With LAK on r2SCAN geometries, we obtain for an O atom (bonded to 2 In and 1 Ga; 3.38 Å from the defect) at an O vacancy holding one H (charge -1; as H on metal; the missing O was bonded to 1 In, 1 Ga and 1 Zn; nearest metals In at 1.5 Å, Ga at 1.6 Å, Ga at 2.6 Å, Ga at 3.5 Å and Ga at 3.6 Å) in InGaZnO₄ in the amorphous state (remark: such values missed their lab check; a learned potential made the glass; the structure isn't a minimum in HSE06; metals trap two of the electrons, and in HSE06 such forms are almost never as stable as charge +1) a quadrupole coupling C_Q of ¹⁷O of 4.54 MHz.